Simulation summary

| Crystal | Space group | Case | Theory | Remark | Result |
|---|---|---|---|---|---|
| Rb3NiO2 | P4_2/mnm, No. 136 | Co_{Ni}, 1 in 4 | PBEsol | - | DOS within ~0.4 eV of E_F 0.417 states/eV per atom; spin polarisation of the electronic states near the Fermi level -98.31 %; total spin moment per cell 5 μB; largest local magnetic moment (spin contribution) 1.652 μB |
| VNi2Ge | - | (010) slab, about 8 Å thick (on the ordered crystal's own axes) | PBEsol | - | DOS within ~0.2 eV of E_F 0.804 states/eV per atom |
| Fr2Ni3S4 | Fmmm, No. 69 | (110) facet, 5.1 Å film | HISS | - | calculated band gap 0.9 eV |
| CrTaC2 | P4/mmm, No. 123 | (110) facet, 6.5 Å film | HISS | doubtful | magnetic moment per atom 0.6 μB per atom |
| In2Ga4Te5Se | - | Se_{Te}^{×} (site 5 of 5) in a sheet, 36-atom cell | PBEsol | doubtful | electron affinity χ 3.6 eV |
| GaAl5N5P | R3, No. 146 | - | DD-RSH-CAM | - | calculated widest band gap in the vicinity of the Fermi level 3.593 eV; calculated HOMO-LUMO energy gap ΔE_HL 3.593 eV |
| MoIr3 | P6_3/mmc, No. 194 | Pd_{Ir}, 1 in 18 | r²SCAN+rVV10 | - | substitutional energy 0.8 eV |
| Ba3Pd7In2 | C2/m, No. 12 | - | r2SCAN | - | mean atomic volume 22 Å³ per atom |
| InGaAl2N4 | I-42m, No. 121 | Ga_{Al}^{×}, 32-atom cell | DD-RSH-CAM | - | calculated widest band gap in the vicinity of the Fermi level 3.639 eV; calculated HOMO-LUMO energy gap ΔE_HL 3.639 eV |
| LiNi2Si | Fm-3m, No. 225 | (110) facet, 7.7 Å film | r2SCAN | - | WF 4.0 eV |
| Ca8Bi5S | I-4, No. 82 | Vac_{Bi}^{×} (site 1 of 2), 28-atom cell | WC | doubtful: the average over energy may be far from the value at the Fermi level itself, and can even change the other way | DOS within ~0.4 eV of E_F 0.128 states/eV per atom |
| Ti2WNi | P4/mmm | (110) surface, 6.6 Å film | HSE06 | - | calculated band gap 0.0 eV |
| V4Mo3Fe | P4/mmm | - | PBEsol | - | lattice parameter a 3.001 Å; lattice constant c 11.93 Å |
| Ti2In5 | P4/mbm, No. 127 | - | HSEsol | - | DOS within ~0.4 eV of E_F 0.487 states/eV per atom |
| MgCu5 | R32, No. 155 | (10-10) facet, 5.2 Å film | r²SCAN+rVV10 | - | WF 4.1 eV |
| BeCd4Te5 | Imm2 | (100) surface, 8.9 Å film | HSE06 | - | electron affinity χ 3.4 eV |